Simulation summary

compound & case & functional & remark & s contribution to the local spin moment in the PAW sphere [electrons] & p-orbital spin population in the atom's PAW sphere [electrons] \\
\hline
amorphous InGaZnO4 of low density (5.53 g/cm³) & O atom (neighbours Ga at 1.91 Å (which has 4 O), Zn at 1.92 Å (2 O), Zn at 2.12 Å (4 O), In at 2.27 Å (6 O); 3.37 Å from the defect) at an O vacancy holding one H (charge 0; as H on metal; the missing O was bonded to 1 In and 2 Zn; nearest metals Zn at 1.5 Å, Zn at 2.2 Å, In at 2.3 Å, Ga at 3.0 Å and Zn at 3.4 Å) & HSE06 on r²SCAN geometries & a learned potential made the glass; it may ionize in a larger cell; this form is never the stable one in HSE06 & 0.006 & 0.031 \\